crystal	system	functional	remark	Ev of the slab's upper half relative to E_vac [eV]	E_CBM − E_vac for the slab's top half [eV]
bixbyite-type Y2O3(111) with 0.5 HBr per nm² adsorbed on the clean surface	1.94 nm² slab cell	r2SCAN+rVV10	-	-5.92	-2.05
fluorinated monoclinic HfO2(001), with 7.6 bridging F per nm², after replacing 1.9 O per nm² by 2 F each	1.05 nm² slab cell	r2SCAN+rVV10	a rebuilt layer, which a real surface needn't reach; the starting surface has a lower form	-8.81	-3.89